crystal & symmetry & system & theory & ionisation energy [eV] \\
\hline
HgGaAsTe & #156 & (11-20) face & r2SCAN & 4.89 \\